{"formula": "the gas-phase abstraction SiHCl3 + GeH3 → SiHCl2 + GeH3Cl", "xc": "transition-state theory with Eckart tunneling on r²SCAN-D4//ωB97X-D3(BJ)", "log₁₀ of the rate coefficient in cm³ molecule⁻¹ s⁻¹ at 100 °C in the high-pressure limit": -22.1, "log₁₀ of the rate coefficient in cm³ molecule⁻¹ s⁻¹ at 200 °C in the high-pressure limit": -20.0, "log₁₀ of the rate coefficient in cm³ molecule⁻¹ s⁻¹ at 300 °C in the high-pressure limit": -18.7, "log₁₀ of the rate coefficient in cm³ molecule⁻¹ s⁻¹ at 400 °C in the high-pressure limit": -17.7}
{"formula": "gas-phase abstraction Rh(EtCp)(chd) + CH3 → Rh(cyclo[CH2CHCHCHCHCH])(EtCp) + CH4", "case": "chd: 1,3-cyclohexadiene", "xc": "PBE0-D3(BJ)//ωB97X-D3(BJ)", "remark": "the same calculation in ωB97M-V missed its lab check on transition metals' reaction enthalpies", "298 K reaction enthalpy [kJ mol⁻¹]": -92.1}